At the r2SCAN meta-GGA level, monoclinic Co2Al9 (P21/c) shows a magnetic moment per atom of 0.00 μB per atom.
At the r2SCAN meta-GGA level, ScNiP (Pnma) shows a magnetic moment per atom of 0.00 μB per atom.
According to r2SCAN meta-GGA, monoclinic Ba2Si3O8 (P21/c) has a magnetic moment per atom of 0.00 μB per atom.
According to r2SCAN meta-GGA, orthorhombic Er2GaTe (Cmcm) (remark: 4f moments left out) has a magnetic moment per atom of 0.00 μB per atom.
At the r²SCAN+rVV10 level, rhombohedral Ca3PbS4 (R-3m) shows a magnetic moment per atom of 0.00 μB per atom.
According to r2SCAN meta-GGA, TiRuSbO6 (P312) has a magnetic moment per atom of 0.00 μB per atom.
According to HSE06+D3, monoclinic Ti(NO3)4 (P21/c) has a magnetic moment per atom of 0.00 μB per atom.
According to r2SCAN meta-GGA, WC-type NbN (P-6m2) has a magnetic moment per atom of 0.00 μB per atom.
At the r²SCAN+U level, cubic In2Ti2O7 (Fd-3m) shows a magnetic moment per atom of 0.00 μB per atom.
According to r2SCAN meta-GGA, tetragonal DyNbO4 (I41/amd) (remark: 4f moments left out) has a magnetic moment per atom of 0.00 μB per atom.
At the r²SCAN+rVV10 level, orthorhombic Sc3Pd4Ge4 (Immm) shows a magnetic moment per atom of 0.00 μB per atom.
According to r2SCAN meta-GGA, triclinic Y4Ti3O12 (P1) has a magnetic moment per atom of 0.00 μB per atom.